Simulation summary

10-cation-layer free-standing (110) slab of NaCl-type MgO (Fm-3m), 2×2 surface supercell (50 Å²), each surface carrying 2 substitutional NH on O sites
functional: r²SCAN+rVV10
remark: not checked against measurements; sensitive to the arrangement of H
distance between cation planes 1 and 2, counting from the side with the higher vacuum potential: 1.302 angstrom
distance between cation planes 2 and 3, counting from the side with the higher vacuum potential: 1.564 angstrom
distance between cation planes 3 and 4, counting from the side with the higher vacuum potential: 1.448 angstrom
distance between cation planes 4 and 5, counting from the side with the higher vacuum potential: 1.496 angstrom
distance between cation planes 5 and 6, counting from the side with the higher vacuum potential: 1.469 angstrom
distance between cation planes 6 and 7, counting from the side with the higher vacuum potential: 1.497 angstrom